Simulation summary

With r²SCAN+rVV10, we obtain for an O atom (bonded to C and Si, and to Mo of the surface; one of 2 alike) of intact adsorbed SiPh(OMe)3 on Mo(110) (clean surface) (adsorbed at an areal density of 0.65/nm²) a r(O-C) of 1.45 Å, a r(O-Si) of 1.66 Å, an O(adsorbate)-Mo(surface) bond distance of 2.27 Å and a Δz above the uppermost heavy atom of the adsorbate-free surface of 2.4 Å.